Calculated properties

According to PBEsol on r2SCAN+rVV10 geometries, perovskite SrZrO3 with 4 Zr replaced by Sn in a supercell of 8 formula units (one quasi-random cell, stress-free, space group P-1, pseudocubic axes a ≤ b ≤ c) (remark: not checked against measurements) has a ⟨Z*aa⟩ of Sr of 2.48 e, a bb component of the Born effective charge tensor averaged over Sr sites of 2.53 e, a Born effective charge along c averaged over all Sr ions of 2.54 e, a ⟨Z*aa⟩ of Zr of 5.73 e, a bb component of the Born effective charge tensor averaged over Zr sites of 5.73 e and a Born effective charge along c averaged over all Zr ions of 5.72 e.
According to PBEsol on HSE06 geometries, a substitutional aluminum impurity at the hafnium site neighboring a substitutional yttrium impurity at the hafnium site (AlHf–YHf) in baddeleyite-type hafnia (charge -1, spin 1/2, about C1 symmetry, nucleus: Hf with 7 O at 2.03 to 2.28 Å, 3.71 Å from the atom with the most spin) (remark: this charge is never the stable one; the isotropic part lacks core polarization) has a ¹⁷⁷Hf Fermi contact hyperfine interaction of -5.40 MHz and a ¹⁷⁷Hf dipolar HFC A_dip (A∥ = A_iso + 2A_dip) of 1.04 MHz.
According to HSE06 on r2SCAN+rVV10 geometries, 2H-MoS2 (P63/mmc) with 6.25% of the S atoms replaced by Cl (2.3×10²¹ cm⁻³) (bulk layered crystal, periodic array of neutral dopants, at the undoped r2SCAN+rVV10 lattice, site symmetry 3m, no spin-orbit coupling) (remark: not checked against measurements; another form is close in energy, and other methods may prefer it) has a Fermi level relative to the conduction band minimum of the undoped host at the same electron concentration with a jellium background of 0.184 eV.
According to r2SCAN on r2SCAN+rVV10 geometries, the reaction La-O + H2 → La-H + H-O of one molecule with one La-O bond in amorphous phase of La2Si2O7 (lowest found in a search over such bonds) (remark: the same calculation in r2SCAN+rVV10 missed its lab check on reaction energies; a learned potential made the glass; the search is unsure in glasses with a metal; the attacked bond doesn't fully break) has an energy of the product minus that of the free molecule plus the empty glass of -0.09 eV.